First-principles data

molybdenum disilicide, surface step with line direction [3$\bar{3}$1] on the (110) plane, C11b structure, unreconstructed, one layer high, from the vicinal (3 2 -3) surface with terraces 5.6 Å wide
functional: RPBE on rescaled PBEsol geometries
remark: such dipoles came out smaller than the few measured ones
step dipole moment per period (positive if it lowers the work function): -0.082 D

nickel disilicide, {100}-microfaceted close-packed step (A step) on the (111) surface, CaF₂ structure, non-reconstructed, from vicinal (223) with monolayer steps separated by 15.4 Å terraces, complete Si–Ni–Si sandwich on top, step-edge termination with the third lowest PBEsol energy midway between the Si-rich and Ni-rich limits, fewest neighbors on Ni (4), 1 fewer Si per edge repeat than bulk and terraces account for
functional: r²SCAN+rVV10 on rescaled PBEsol geometries
remark: rough, as it depends on the slab's thickness; such dipoles came out smaller than the few measured ones
step dipole moment per period (positive if it lowers the work function): 0.073 D

copper (Fm$\bar{3}$m, cubic), {100}-microfaceted close-packed step (A step) on the (111) surface, unreconstructed, monatomic step, from vicinal (335), terrace width 8.0 Å
functional: LDA on rescaled PBEsol geometries
remark: such dipoles came out smaller than the few measured ones
step dipole moment per period (positive if it lowers the work function): 0.121 D

RuAl (Pm-3m), step along [010] on the Al-ended (100) surface, unreconstructed, one layer high, from the vicinal (401) surface with terraces 11.9 Å wide, lowest-energy edge termination in PBEsol at midway chemical potentials, whose least coordinated atom is Al with 6 neighbours, with 0.5 more Al atoms per period than the crystal and its terraces would have
functional: GGA-PBEsol
remark: such dipoles came out smaller than the few measured ones
step dipole moment per period (positive if it lowers the work function): -0.450 D

TiN (Fm-3m), B step (close-packed, with a triangular microfacet) on the N-ended (111) surface, unreconstructed, one layer high, from the vicinal (332) surface with terraces 13.8 Å wide, lowest-energy edge termination in PBEsol at midway chemical potentials, whose least coordinated atom is N with 3 neighbours, with 0.67 fewer N atoms per period than the crystal and its terraces would have
functional: r²SCAN+rVV10 on rescaled PBEsol geometries
remark: such dipoles came out smaller than the few measured ones
step dipole moment per period (positive if it lowers the work function): 1.741 D

scandium trialuminide, B-steps, running along a close-packed direction with triangular microfacets, on the (111) surface, L12 structure, unreconstructed, one layer high, from the vicinal (221) surface with terraces 8.3 Å wide, lowest-energy edge termination in PBEsol at midway chemical potentials, whose least coordinated atom is Sc with 7 neighbours, with 0.33 more Sc atoms per period than the crystal and its terraces would have
functional: r²SCAN+rVV10 on rescaled PBEsol geometries
remark: such dipoles came out smaller than the few measured ones
step dipole moment per period (positive if it lowers the work function): 0.532 D

ruthenium (P6$_{3}$/mmc, hexagonal), surface step with line direction [$\bar{1}$2$\bar{1}$0] on the (10$\bar{1}$0) plane, single-height step modelled by the stepped (30$\bar{3}$1) surface without reconstruction, terraces 12.7 Å across ending in two closely spaced planes, edge termination ranked second in stability by PBEsol, whose most undercoordinated atom is 6-coordinate Ru
functional: r²SCAN+rVV10 on rescaled PBEsol geometries
remark: run without spin, though a magnetic state lies lower; such dipoles came out smaller than the few measured ones
step dipole moment per period (positive if it lowers the work function): 0.308 D

iridium (Fm$\bar{3}$m, cubic), surface step with line direction [010] on the (100) plane, unreconstructed, monatomic step, from vicinal (301), terrace width 5.8 Å
functional: RPBE on rescaled PBEsol geometries
remark: such dipoles came out smaller than the few measured ones
step dipole moment per period (positive if it lowers the work function): 0.268 D

cobalt disilicide, loosely packed step along the [11$\bar{2}$] direction on the (111) facet, CaF2 structure, single-trilayer step on unreconstructed (153) vicinal, complete Si/Co/Si terraces of width 5.6 Å, minimum-energy PBEsol edge termination at the center of the chemical potential window, 5-coordinate Si as its least coordinated site, 1 additional Si per edge repeat compared with bulk plus terraces
functional: GGA-PBEsol
remark: such dipoles came out smaller than the few measured ones
step dipole moment per period (positive if it lowers the work function): 0.259 D

tungsten disilicide, surface step with line direction [1$\bar{1}$1] on the (110) plane, C11b structure, unreconstructed, one layer high, from the vicinal (3 2 -1) surface with terraces 9.8 Å wide, second lowest-energy edge termination in PBEsol at midway chemical potentials, whose least coordinated atom is Si with 5 neighbours, with 1 more Si atom per period than the crystal and its terraces would have
functional: r²SCAN+rVV10 on rescaled PBEsol geometries
remark: such dipoles came out smaller than the few measured ones
step dipole moment per period (positive if it lowers the work function): -0.623 D